First-principles data

adatom of Au on free-standing monolayer WS2 (2H) under 2% biaxial compression by HSE06 -> most stable charge with Fermi level in mid gap 0.00 e, highest stable charge 1 e, lowest stable charge -1 e
a vacancy of Se in free-standing monolayer WSSe (Janus 2H) by rev-vdW-DF2 -> most stable charge with Fermi level in mid gap 0.00 e
O_Se + V_Se pair on opposite faces of a free-standing 2H-WSe2 monolayer by dielectric-dependent range-separated hybrid r2SCAN -> most stable charge with Fermi level in mid gap 0.00 e, highest stable charge 0.00 e, lowest stable charge -1 e
Sb adatom on a freestanding 2H-MoSe2 monolayer by rev-vdW-DF2 -> most stable charge with Fermi level in mid gap 0.00 e
adatom of Au on free-standing monolayer MoS2 (2H) under 2% biaxial compression by dielectric-dependent range-separated hybrid r2SCAN -> most stable charge with Fermi level in mid gap 0.00 e, highest stable charge 1 e, lowest stable charge -1 e
Cu adatom defect on a suspended 1T-HfS2 monolayer by rev-vdW-DF2 -> most stable charge with Fermi level in mid gap 1 e
an adatom of Ni on free-standing monolayer 2H-MoTe2 by HSE06 -> most stable charge with Fermi level in mid gap 0.00 e, highest stable charge 1 e, lowest stable charge 0.00 e
Ti adatom defect on a suspended 1T-PtSe2 monolayer by rev-vdW-DF2 -> most stable charge with Fermi level in mid gap 0.00 e
As on S's site in free-standing monolayer GaS by dielectric-dependent range-separated hybrid r2SCAN -> most stable charge with Fermi level in mid gap -1 e, highest stable charge 1 e, lowest stable charge -1 e
freestanding monolayer h-BN with P substituted at the B site by r2SCAN+rVV10 -> most stable charge with Fermi level in mid gap 0.00 e
H/arsenene (adatom on a free-standing β-phase monolayer) by rev-vdW-DF2 -> most stable charge with Fermi level in mid gap 0.00 e
NH on P's site in free-standing monolayer phosphorene by dielectric-dependent range-separated hybrid r2SCAN -> most stable charge with Fermi level in mid gap 0.00 e, highest stable charge 1 e, lowest stable charge -1 e